Compound	Case	Theory	ΔE for the lowest-energy Ag↔Al site swap [eV]
chalcopyrite AlAgTe2	elements: Ag and Al	HSE06	1.38